First-principles data

DFT-r2SCAN run on amorphous InGaZnO_x (In/Ga/Zn molar ratio 3/1/1), O atom (bonded to 3 In and 1 Zn; 3.06 Å from the defect) at interstitial H (charge -1; as H on metal; nearest metals In at 1.8 Å, Ga at 1.9 Å, In at 2.8 Å, In at 3.0 Å and In at 3.2 Å) (remark: not checked against measurements; a learned potential made the glass; usually not the lowest form at this charge; without the cell's charged background, about 0.2 eV higher per unit of positive charge; with the core hole its sign may differ) finished: initial-state O 1s core-level binding energy shift relative to the O average in the defect-free film = -0.28 eV, initial-state O 1s core-level binding energy shift relative to the same atom in the defect-free structure = -0.29 eV
DFT-r2SCAN run on amorphous In-Ga-Zn oxide (In:Ga:Zn = 5:1:6), O atom (neighbours Zn at 1.93 Å (which has 3 O), Zn at 2.03 Å (4 O), In at 2.06 Å (4 O), Zn at 2.15 Å (4 O); 2.59 Å from the defect) at interstitial H (charge -1; as H on metal; nearest metals Zn at 1.7 Å, Zn at 1.7 Å, Zn at 1.8 Å, In at 2.9 Å and Zn at 3.3 Å) (remark: not checked against measurements; a learned potential made the glass; usually not the lowest form at this charge; includes a lasting rearrangement of the glass; without the cell's charged background, about 0.2 eV higher per unit of positive charge; with the core hole its sign may differ) finished: initial-state O 1s core-level binding energy shift relative to the O average in the defect-free film = 0.22 eV, initial-state O 1s core-level binding energy shift relative to the same atom in the defect-free structure = 0.58 eV
DFT-r2SCAN run on a-Ga2O3, O atom (bonded to 3 Ga; 2.62 Å from the defect) at interstitial H (charge +1; as a hydroxyl; nearest metals Ga at 2.2 Å, Ga at 2.3 Å, Ga at 2.6 Å, Ga at 2.9 Å and Ga at 2.9 Å) (remark: not checked against measurements; a learned potential made the glass; includes a lasting rearrangement of the glass; without the cell's charged background, about 0.2 eV higher per unit of positive charge; with the core hole its sign may differ) finished: initial-state O 1s core-level binding energy shift relative to the O average in the defect-free film = -0.22 eV, initial-state O 1s core-level binding energy shift relative to the same atom in the defect-free structure = 0.20 eV
DFT-r2SCAN run on amorphous InGaZnO4 (cooled at 270 K/ps), O atom (bonded to 3 In and 1 Ga; 2.89 Å from the defect) at interstitial H (charge +1; as a hydroxyl; nearest metals In at 2.6 Å, In at 2.7 Å, In at 2.8 Å, Ga at 2.8 Å and Zn at 2.9 Å) (remark: not checked against measurements; a learned potential made the glass; includes a lasting rearrangement of the glass; without the cell's charged background, about 0.2 eV higher per unit of positive charge; with the core hole its sign may differ) finished: initial-state O 1s core-level binding energy shift relative to the O average in the defect-free film = 0.31 eV, initial-state O 1s core-level binding energy shift relative to the same atom in the defect-free structure = 0.10 eV
DFT-r2SCAN run on amorphous InGaZnO_x (In/Ga/Zn molar ratio 4/1/1), O atom (bonded to 1 In, 1 Ga and 1 Zn; to 2 In, 1 Ga and 1 Zn without the defect; 3.52 Å from the defect) at interstitial H (charge -1; as a hydroxyl; nearest metals Ga at 2.5 Å, In at 2.6 Å, In at 2.7 Å, Ga at 2.8 Å and In at 3.1 Å) (remark: not checked against measurements; a learned potential made the glass; metals trap two of the electrons, and in HSE06 such forms are almost never as stable as charge +1; includes a lasting rearrangement of the glass; without the cell's charged background, about 0.2 eV higher per unit of positive charge; with the core hole its sign may differ) finished: initial-state O 1s core-level binding energy shift relative to the O average in the defect-free film = -0.34 eV, initial-state O 1s core-level binding energy shift relative to the same atom in the defect-free structure = -0.90 eV
DFT-r2SCAN run on amorphous indium-gallium oxide (2:1 In:Ga), O atom (bonded to 1 In and 2 Ga; 3.30 Å from the defect) at an O vacancy holding two H (charge +2; as one H on metal and a hydroxyl; the missing O was bonded to 4 In; nearest metals In at 2.1 Å, In at 2.2 Å, In at 2.3 Å, In at 2.6 Å and In at 3.6 Å) (remark: not checked against measurements; a learned potential made the glass; without the cell's charged background, about 0.2 eV higher per unit of positive charge; with the core hole its sign may differ) finished: initial-state O 1s core-level binding energy shift relative to the O average in the defect-free film = -0.68 eV, initial-state O 1s core-level binding energy shift relative to the same atom in the defect-free structure = 0.06 eV
DFT-r2SCAN run on amorphous In-Ga-Zn oxide (In:Ga:Zn = 1:3:2), O atom (bonded to 1 Ga and 2 Zn; 2.76 Å from the defect) at an O vacancy holding one H (charge +1; as H on metal; the missing O was bonded to 1 In, 1 Ga and 1 Zn; nearest metals Zn at 1.8 Å, In at 2.2 Å, Ga at 2.7 Å, Zn at 3.3 Å and Zn at 3.7 Å) (remark: not checked against measurements; a learned potential made the glass; without the cell's charged background, about 0.2 eV higher per unit of positive charge; with the core hole its sign may differ) finished: initial-state O 1s core-level binding energy shift relative to the O average in the defect-free film = -0.50 eV, initial-state O 1s core-level binding energy shift relative to the same atom in the defect-free structure = 0.01 eV
DFT-r2SCAN run on amorphous indium-zinc oxide (2:1 In:Zn), O atom (bonded to 4 In; 3.28 Å from the defect) at an O vacancy holding one H (charge +1; as H on metal; the missing O was bonded to 4 In; nearest metals In at 2.1 Å, In at 2.2 Å, In at 2.6 Å, In at 3.0 Å and In at 3.5 Å) (remark: not checked against measurements; a learned potential made the glass; without the cell's charged background, about 0.2 eV higher per unit of positive charge; with the core hole its sign may differ) finished: initial-state O 1s core-level binding energy shift relative to the O average in the defect-free film = 0.58 eV, initial-state O 1s core-level binding energy shift relative to the same atom in the defect-free structure = -0.08 eV